Simulation summary

When the Te primary knock-on atom (PKA) in Sb2Te3 (diantimony tritelluride) (tetradymite structure, bonded to 6 Sb, 140-atom cell at 0 K, at r2SCAN+rVV10's lattice, kicked about 3° off [0001], 48° from pointing at a bonded neighbour, on a line that passes 2.4 Å from the Sb atom 2.1 Å ahead, one trajectory after a recoil of 10.9 eV) is calculated with PBEsol on r²SCAN geometries (remark: not checked against measurements), the stored energy of the relaxed damage is 3.28 eV. When the P primary knock-on atom (PKA) in InP (indium monophosphide) (space group F-43m) (bonded to 4 In, 144-atom cell at 0 K, kicked about 3° off [111], 68° from pointing at a bonded neighbour, on a line that passes 2.2 Å from the In atom 4.4 Å ahead, one trajectory after a recoil of 9.09 eV) is calculated with r²SCAN (remark: not checked against measurements), the stored energy of the relaxed damage is 5.24 eV.